orthorhombic InGa5P3As3 [No. 25], Si_{As} (site 1 of 2), 1-in-6 replacement / r2SCAN / ΔE_sub 1.7 eV